{"formula": "HoCuO3", "sg": "Pnma", "xc": "r²SCAN+U with independent particles and r²SCAN+U's gap, at long wavelengths", "Δn(ω→0) in the IPA": 0.234, "n(0) (IPA)": 3.32}
{"formula": "Ga5As5H5I2BrCl2", "sg": "Pmn21", "xc": "r²SCAN with independent particles and HSE06's gap, at long wavelengths", "Δn(ω→0) in the IPA": 0.190, "n(0) (IPA)": 2.33}
{"formula": "Sr2AuO3", "sg": "No. 63", "xc": "r²SCAN with independent particles and HSE06's gap, at long wavelengths", "Δn(ω→0) in the IPA": 0.109, "n(0) (IPA)": 2.26}
{"formula": "Ag2WO4", "sg": "No. 58", "xc": "r²SCAN with independent particles and HSE06's gap, at long wavelengths", "Δn(ω→0) in the IPA": 0.087, "n(0) (IPA)": 2.18}
{"formula": "WMo2O6", "sg": "Pbcn", "xc": "r²SCAN+U with independent particles and r²SCAN+U's gap, at long wavelengths", "Δn(ω→0) in the IPA": 0.046, "n(0) (IPA)": 2.64}
{"formula": "KIn3Se3", "sg": "Pnnm", "xc": "r²SCAN with independent particles and HSE06's gap, at long wavelengths", "Δn(ω→0) in the IPA": 0.198, "n(0) (IPA)": 2.92}
{"formula": "K2Se5", "sg": "No. 12", "xc": "an independent-particle absorption spectrum (r²SCAN+rVV10, shifted to HSE06's gap)", "Δn(ω→0) in the IPA": 0.553, "spread in the absorption edge across light polarizations [eV]": 0.03, "n(0) (IPA)": 3.00, "ε∞ (IPA)": 9.00, "maximum theoretical power conversion efficiency (PCE) of a solar absorber layer 100 nm thick [%]": 18.4, "calculated optical absorption edge minus bandgap [eV]": 0.41}
{"formula": "Ba6PdTi2O11", "sg": "No. 71", "xc": "r²SCAN+rVV10 with independent particles and HSE06's gap, at long wavelengths", "Δn(ω→0) in the IPA": 0.091, "n(0) (IPA)": 2.13}
{"formula": "YSiHBrF3", "sg": "No. 10", "xc": "r²SCAN with independent particles and HSE06's gap, at long wavelengths", "Δn(ω→0) in the IPA": 0.185, "n(0) (IPA)": 1.70}
{"formula": "GaGeSe", "sg": "P-3m1", "xc": "r²SCAN+D4 with independent particles and HSE06's gap, at long wavelengths", "Δn(ω→0) in the IPA": 0.082, "n(0) (IPA)": 3.05}